r²SCAN gives Ti4In3 in P6/mmm a ρ(300 K) of 25.6 micro-ohm cm.